First-principles data

Co2Fe3Mn2 [C2/m]
functional: PBEsol
DOS near EF (about ±0.2 eV): 1.315 states/eV per atom
spin polarization near EF: 0.13 %
Voigt–Reuss–Hill shear modulus: 99.97 GPa
aggregate Young's modulus Y (VRH): 260.7 GPa
largest atomic spin magnetic moment: 2.494 μ_B
polycrystalline Poisson's ratio ν (Hill average): 0.304